First-principles data

## KCl (110)/AcOCl (001) junction, lattice match 2
r²SCAN+rVV10 with HSE06 band edges results
valence band offset Ev(KCl) − Ev(AcOCl): -0.636 eV
conduction band offset Ec(KCl) − Ec(AcOCl): 0.267 eV

## Ag (100) grown on Al (100), lattice match 3
r²SCAN+rVV10 results
work per unit area to separate the interface into two free surfaces: 2.61 J/m2
shortest interatomic distance across the interface: 2.81 angstrom
contact potential difference Φ(Ag) − Φ(Al): -0.108 eV